DFT results

Task: estimate the GGA-PBEsol result for L10 NiFe (110) (P4/mmm) (5.2 Å thick film) (remark: doubtful).
Answer: spin polarisation near the Fermi level -59.57 %